ThNi₂(101̄1) with a Bi(0001) overlayer by r2SCAN+rVV10 -> work of interfacial separation 1.52 J m-2, shortest interatomic distance across the interface 2.63 Å, work function of Bi minus that of ThNi₂ 0.73 eV